Ga-doped brookite TiO2 (2 Ga on Ti sites and 1 oxygen vacancy per 16 f.u.), minimum-energy configuration among those examined, at zero applied stress
functional: HSE06 on r2SCAN+rVV10 geometries
remark: the same calculation in r2SCAN+rVV10 missed its lab check; these methods wrongly put other TiO2 phases below rutile; the brookite cell's phonons weren't tested
energy relative to the rutile phase: -31.0 meV per formula unit

H-covered Ge(001)-2×1, with its top layer of Si, reaction H* + H* → H2(g) (recombinative desorption) with one atom from each of two neighbouring top atoms that aren't dimerised (SiH-H and SiH-H), in-plane supercell area 2.56 nm²
functional: r2SCAN+rVV10
H-H distance at the transition state (a bond that the reaction forms): 0.77 Å
Si-H distance at the transition state (a bond that the reaction breaks, shorter of two): 2.53 Å
Si-H distance at the transition state (a bond that the reaction breaks, longer of two): 2.56 Å
lower bound on the transition state's imaginary frequency: 366 cm-1

Cu2O(100) with 5.6 bridging OH per nm² (a model of copper's native oxide), reaction [C5H7O2]* + Ru(tmm)(CO)3 → [C5H7O2]Ru(tmm)(CO)2* + CO (Ru(tmm)(CO)3 = tricarbonyl(trimethylenemethane)ruthenium) at a full inhibitor layer of acetylacetone (enol) (bound by Hacac + OH* → C5H7O2* + H2O; 2.8 per nm²), less one molecule per cell,, 1.43 nm² cell
functional: rev-vdW-DF2//r2SCAN+rVV10
remark: not checked against measurements; an unconfirmed saddle
transition-state energy (relative to the separated reactants): 1.76 eV
activation barrier (from the adsorbed state): 2.28 eV

amorphous WO3 with an OH density of 4.1 nm⁻², as a model of native W oxide, inhibitor layer of pyridine (bound by pyridine + H* → C5H6N*), in-plane cell area 1.46 nm²
functional: HSE06-D3(BJ)//r2SCAN+rVV10
remark: r2SCAN+rVV10 missed its lab check on layers' densities and losses; one more molecule would fit; one patch of a glass that a learned potential made; this layer may not form
saturation coverage (until sites run out or further molecules gain over 0.5 eV less than the first): 2.0 molecules per nm²

CCHNC* on Ni(111)
functional: optB88-vdW//rev-vdW-DF2
remark: the same calculation in rev-vdW-DF2 missed its lab check
formation energy (against CH4(g), NH3(g) and H2(g)): 4.69 eV

SiCl2* → SiCl* + Cl* on the Si-terminated tetragonal WSi2(112) surface
functional: optB88-vdW//rev-vdW-DF2
remark: the same calculation in rev-vdW-DF2 missed its lab check
activation barrier from the adsorbed reactant: 0.33 eV
energy of the transition state relative to the gas-phase reactant: -1.85 eV

mono-H-terminated Si(100)-(2×1) (one H bonded to each dimer atom), etch step Cl(g) → Cl (on its neighbour Si), with none of the surface's bonds parted (the first reaction of Cl• near the Si-Si back bond of (*Si)2SiCl2; once the site has reacted with 1 HCl), 1.18 nm² slab cell
functional: RPBE//r2SCAN+rVV10
remark: r2SCAN+rVV10 missed its lab check on barriers; a barrierless path may exist; a structure isn't fully relaxed; another bond may react more easily; its electronic state is in doubt; semilocal DFT tends to lower or remove radicals' barriers; the etchant has already bound at the start; the saddle may be that of another motion
activation barrier (from the start of the path): 0.03 eV

pristine RuAl (110) facet, surface Ru atom (bonded to 6 Al and 4 Ru, and to 2 C and Co of the adsorbate; 0.3 Å above the adsorbate-free surface's top heavy atom; one of 2 alike) beside intact adsorbed CoCp2, θ = 1.00 nm⁻²
functional: r2SCAN on r2SCAN+rVV10 geometries
remark: partly dissociated, with a bond stretched by over 18%; at best metastable, as a reacted form is lower
Bader charge of Ru (ground state): -1.29 e
Bader charge of Ru (with the core hole, counting its charge): -1.21 e

AlMe2(OiPr) adsorbed on β-Si3N4(0001) with 6.0 OH and 6.0 NH per nm², non-dissociative adsorption, θ = 0.67 nm⁻²
functional: ωB97M-V//r2SCAN+rVV10
remark: not checked against measurements; counts from the monomer, though the vapour can be largely dimers; the surface is metastable, as it has a lower form
adsorption energy (negative if bound): -1.67 eV

amorphous In-Ga-O with In:Ga = 1:1, Ga atom (bonded to 5 O at 1.84 to 2.20 Å), quenched structure 3, no defects
functional: HSE06 on r2SCAN geometries
remark: such values missed their lab check; a learned potential made the glass
quadrupole coupling C_Q of ⁷¹Ga: -19.4 MHz

(110)-oriented Mo with a (2×1) superstructure of O in threefold hollows (one O per two surface Mo atoms), reaction Hf(NMe2)4 → C8H23HfN4* + H* (by C-H scission, with the H going to the surface's O; Hf(NMe2)4 = tetrakis(dimethylamido)hafnium), 1.12 nm² supercell, gas pressure 10 Pa
functional: transition-state theory on optB88-vdW//r2SCAN+rVV10
remark: r2SCAN+rVV10 missed its lab check on sticking probabilities; crowded by its periodic images; other bonds change too; the adsorbed molecule has a nearly broken bond; the product can fall back, so it assumes a further step that takes 1 s; with estimated vibrations
log10 of the net rate per site in s⁻¹, ignoring competing reactions (150 °C): -11.3
log10 of the net rate per site in s⁻¹, ignoring competing reactions (250 °C): -9.2
log10 of the net rate per site in s⁻¹, ignoring competing reactions (350 °C): -7.8
log10 of the net rate per site in s⁻¹, ignoring competing reactions (450 °C): -7.0

OH-terminated bixbyite Y2O3(111) with a bridging OH density of 3.1 nm⁻², O atom (in ClMoO2; bonded to Mo, and to Y of the surface; one of 2 alike) of the adsorbed product of the step O-H* + MoO2Cl2 → O-MoO2Cl* + HCl, θ = 0.52 nm⁻²
functional: r2SCAN ΔSCF on r2SCAN+rVV10 geometries
remark: not checked against measurements; the product may have lower forms; less sure, as electrons probably drifted into a level that the hole pulls down
core-level O 1s binding-energy shift (relative to O bonded to Mo in gaseous MoO2Cl2): -2.66 eV
final-state (screening) part of the O 1s shift (relative to O bonded to Mo in gaseous MoO2Cl2): -1.24 eV

the gas-phase reaction Hf(MeCp)2(CH3)2 + HOSiH2OSiH2OH → Hf(OSiH2OSiH2OH)(MeCp)2(CH3) + CH4, second reactant: a molecular model of a pair of neighbouring silanols; surface modeled: silica
functional: transition-state theory with Eckart tunneling on r2SCAN-D4//ωB97X-D3(BJ)
remark: not checked against measurements; a proton relay through the neighboring OH wasn't searched, and can be far lower; overstated, as the saddle lies below the reactants
log10 of the rate constant in cm³ molecule⁻¹ s⁻¹ (100 °C, high-pressure limit): -16.9
log10 of the rate constant in cm³ molecule⁻¹ s⁻¹ (200 °C, high-pressure limit): -17.1
log10 of the rate constant in cm³ molecule⁻¹ s⁻¹ (300 °C, high-pressure limit): -17.3
log10 of the rate constant in cm³ molecule⁻¹ s⁻¹ (400 °C, high-pressure limit): -17.3

N on O's site in amorphous Ga-Zn oxide (Ga:Zn = 2:1), charge -1, as a nitride ion, with N bonded to Ga at 1.86 Å, Ga at 1.88 Å, Zn at 2.02 Å, Ga at 2.15 Å
functional: r²SCAN
remark: a learned potential made the glass
highest harmonic wavenumber of the defect's atoms, with the host held: 784 cm-1
Bader charge of that N: -1.62 e

amorphous InGaZnO4 with 6.9 OH per nm², C atom (bonded to 3 H and Al; C-Al 1.97 Å) of intact adsorbed AlMe2Cl, coverage 0.86 per nm²
functional: PBEsol ΔSCF on r2SCAN+rVV10 geometries
remark: its lab check passed, but had no case like this; one small patch, and a learned potential made the glass; the surface is metastable, as it has a lower form; a bond of the surface opens
core-level C 1s binding energy (from the vacuum level of the adsorbate-free surface, calibrated to one measured line): 288.35 eV

gas-phase reaction TaCl4(OiPr) → TaCl4(OH) + propene
functional: PBE0-D3(BJ)
remark: not checked against measurements
activation enthalpy at 298 K (one step): 161.0 kJ/mol
activation entropy at 298 K and 1 bar (one step): 11 J/(mol K)

InGaZnO4 (R3m) with Ge on 11.1% of the Zn sites (1.4×10²¹ cm⁻³), crystal with Ga and Zn in separate layers, periodic array of neutral dopants, at the undoped r2SCAN lattice, no spin-orbit coupling
functional: r²SCAN
remark: not checked against measurements
number of free electrons per dopant: 2

hydroxylated anatase TiO2(001) surface with a terminal OH density of 4.7 nm⁻², reaction O-Ti(OiPr)3* + H2O → O-Ti(OH)(OiPr)2* + iPrOH (co-reactant's ligand exchange; following O-H* + Ti(OiPr)4 → O-Ti(OiPr)3* + iPrOH; the grafted Ti is bonded to one O and one OH of the surface), in-plane supercell area 1.28 nm²
functional: RPBE//r2SCAN+rVV10
remark: not checked against measurements
adsorption energy before reaction (negative if bound): -0.26 eV
reaction energy (from the separated reactants to the separated products, at the best site found): 0.27 eV

interstitial F in a non-crystalline In-Ga-Zn mixed oxide (In:Ga:Zn = 1:3:6 by moles of metal), site where it relaxes to a fluoride ion in the -1 charge state, d(F–Ga) = 1.95 Å, d(F–Zn) = 2.21, 2.33 Å, E_F = E_C, μ_F = ½E(F2)
functional: HSE06 (relaxed in HSE06)
remark: a learned potential made the glass; not checked against measurements; one site in one model
formation energy (charge -1): -3.49 eV

adsorbed Co(PF3) on Si-terminated CoSi2(111)
functional: rev-vdW-DF2
net Bader charge on the adsorbate: -0.30 e
work function change on adsorption (one adsorbate per 1.12 nm²): 0.24 eV
highest harmonic wavenumber of the adsorbate: 822 cm-1

IrI(CO)(g) dissociating to IrI(g) and CO(g)
functional: B2GP-PLYP-D3(BJ)//ωB97X-D3(BJ)
remark: not checked against measurements; a ground state's spin is unsure
bond dissociation energy at 0 K: 2.53 eV

individual Mo atom on a free-standing 1H-TaS2 monolayer in which O occupies one S site of the upper S plane
functional: RPBE on rev-vdW-DF2 geometries
remark: not checked against measurements; from below, a trap on the path costs more to leave
barrier to pass through the sheet from where it lands (from above): 2.36 eV
barrier to pass through the sheet from where it lands (from below): 2.25 eV

the gas-phase dissociative electron attachment e⁻ + WOF4 → WF4⁻ + O
functional: B2GP-PLYP-D3(BJ)//ωB97X-D3(BJ)
remark: not checked against measurements
thermochemical threshold energy at 0 K: 5.34 eV

bare Ru(0001), inhibitor layer of benzenethiol (bound by PhSH → C6H5* + S* + ½ H2), 1.57 nm² cell
functional: RPBE//r2SCAN+rVV10
remark: r2SCAN+rVV10 missed its lab check on layers' densities and losses; the first product reacted further; this form may be reached only by further steps
saturation coverage (until sites run out or further molecules gain over 2.0 eV less than the first): 2.5 molecules per nm²

Mo-substitutional Hf in freestanding ML 2H-MoS2
functional: HSE
remark: such sites, shapes and spins missed their lab check
Bader charge of the Hf atom (charge -1): 1.98 e
net spin moment (charge -2): 0.0 μB
distance from the Hf atom to its nearest neighbour, S (charge -2): 2.49 Å
Bader charge of the Hf atom (charge -2): 1.96 e

single Nb atom on freestanding 1T-PtS2 monolayer with one S vacancy in the top S layer, at the saddle point for penetration through the sheet
functional: r2SCAN+rVV10
deformation energy of the sheet: 2.38 eV

GaN (0001) face bearing H2O on one in four first-layer Ga atoms and OH on all the others, once Cl has displaced 8.6 OH/nm², 1.05 nm² slab cell
functional: r2SCAN+rVV10
remark: a rebuilt layer, which a real surface needn't reach; the polar slab has an unscreened field; the starting surface has a lower form
highest occupied level of the slab's upper half (relative to vacuum): -7.24 eV
lowest unoccupied level of the slab's upper half (relative to vacuum): -4.13 eV

amorphous MoO3 with 4.1 OH per nm² (a model of molybdenum's native oxide), reaction O-[C6H11]* + MoCl5 → O-MoCl4* + [C6H11]Cl at a full inhibitor layer of 3-hexyne (bound by hexyne + H* → C6H11*; 2.7 per nm²), 1.46 nm² cell, gas at 10 Pa
functional: transition-state theory on rev-vdW-DF2//r2SCAN+rVV10
remark: not checked against measurements; a structure isn't fully relaxed; from a constrained structure, not a true saddle; one patch of a glass that a learned potential made; with estimated vibrations
log10 of the net rate per site in s⁻¹, ignoring competing reactions (250 °C): -23.8
log10 of the net rate per site in s⁻¹, ignoring competing reactions (400 °C): -18.8
log10 of the net rate per site in s⁻¹, ignoring competing reactions (550 °C): -15.6

gas-phase ion-pair formation e⁻ + WCp → W⁺ + Cp⁻ + e⁻
functional: PBE0-D3(BJ)//ωB97X-D3(BJ)
remark: not checked against measurements; a ground state's spin is unsure; a structure keeps a stray imaginary mode
thermochemical threshold energy at 0 K: 9.40 eV

the reaction Cu(hfac)(vtms)* → Cu(CF3C(O)CC(CF3)O)(vtms)* + H* on Al-terminated θ-CuAl2(001), hfac: hexafluoroacetylacetonate, vtms: vinyltrimethylsilane, SiC5H12
functional: RPBE//rev-vdW-DF2
remark: this method puts whole depositions too far uphill
reaction energy (each species adsorbed separately): 0.61 eV

wurtzite ZnO (space group P63mc), Cu on Zn's site next to a vacancy of Zn, charge 0, spin 3/2, about C1 symmetry, nucleus: Cu with 4 O at 1.82 to 1.94 Å, part of the defect and with the most spin
functional: DD-PBE0 on HSE06 geometries
remark: sensitive to the k-mesh
net spin on the atom (in its Voronoi cell): 0.971 electrons

diamond-cubic Ge, Br diffusing interstitially, path: the lowest for long-range travel, charge +1
functional: r²SCAN
migration barrier: 1.51 eV